Calculated properties

| Compound | Symmetry | Case | Method | Long-wavelength refractive index from DMFT | experiment |
|---|---|---|---|---|---|
| wolframite-type MoMnO4 | - | - | PBEsol+DMFT at 600 K with no U on the anions, paramagnetic, at long wavelengths | 2.573 | MoMnO4 (C2/m): refractive index 2.11 (mean index, strongly birefringent) |
| kagome-staircase V2Ni3O8 | - | - | r2SCAN+DMFT at 600 K with no U on the anions, paramagnetic, at long wavelengths | 2.28 | - |
| LiRuF6 | R-3 | u: 8.0, j: 1.2, double counting: following, bands: r2scan, kelvin: 1200, wavelength: 633 | r2SCAN+DMFT at 1200 K with U = 8 eV, J = 1.2 eV and no U on the anions, paramagnetic, at long wavelengths | 1.70 | - |
| WNiCa2O6 | #14 | - | r2SCAN+DMFT at 600 K with no U on the anions, paramagnetic, at long wavelengths | 2.177 | - |